Computed values

| Crystal | Space group | Functional | Remark | Hole effective mass (harmonic mean over directions) [m0] |
|---|---|---|---|---|
| Na3HF2 | C2/m | rev-vdW-DF2 | doubtful | 3.046 |